Calculated properties

| crystal | space group | system | method | surface formation energy [J m-2] |
|---|---|---|---|---|
| GaAl₂As₃ | P3m1 | (112̄0) surface, 4.0-Å-thick slab | PBEsol | 0.64 |